DFT results

With ωB97X-D3(BJ), we obtain for the gas-phase ligand exchange Sc(Me-amd)Cp2 + BH3 → ScHCp2 + BH2N(C(CH3)(NCH3))(CH3) (Me-amd: N,N'-dimethylacetamidinate) a length of the newly formed Sc–H bond in the first product of 1.82 Å, a Sc–H Mayer bond order in the first product (new bond) of 0.96, a q_Sc (Hirshfeld, product 1) of 0.40 e, a new B–N bond length in the second product of 1.60 Å, a Mayer bond order between the newly bonded B and N atoms in the second product of 1.62 and a Hirshfeld (stockholder) charge on the second product's B atom of 0.03 e.